Simulation summary

r2SCAN gives Ca3Mg4Pd4 [Immm] a volume of 21.7 Å³ per atom.